First-principles data

According to r²SCAN, H at an interstitial site in amorphous In-Ga-Zn oxide (In:Ga:Zn = 1:1:2 at. ratio) (realization no. 8 of the 162-atom cell, electron chemical potential at the CBM, atomic reference ½H2) (remark: a learned potential made the glass; the activation energy is too high, to judge by measurements) has a ΔE_f(min) + ΔE_m(long-range) for charge state +1 of 0.02 eV.

According to r²SCAN, hydrogen interstitial (H_i) in low-density amorphous InGaZnO4, density 4.75 g/cc (mean over samples, Fermi level at the conduction band minimum, against ½H2) (remark: a learned potential made the glass; the activation energy is too high, to judge by measurements) has a ΔE_f(min) + ΔE_m(long-range) for charge state +1 of 0.41 eV.

According to HSE06, V_O in a-In-Ga-Zn-O (In:Ga:Zn = 2:1:1) (mean over samples, Fermi level at the conduction band minimum, against ½O2) (remark: a learned potential made the glass; not checked against measurements) has a ΔE_f(min) + ΔE_m(long-range) for charge state +2 of 3.10 eV.

According to HSE06, V_O defect in amorphous Ga-Zn oxide, Ga/Zn = 2/1 (realization no. 7 of the 168-atom cell, electron chemical potential at the CBM, atomic reference ½O2) (remark: a learned potential made the glass; not checked against measurements; corrected for the glass's own relaxation) has a ΔE_f(min) + ΔE_m(long-range) for charge state +2 of 4.72 eV.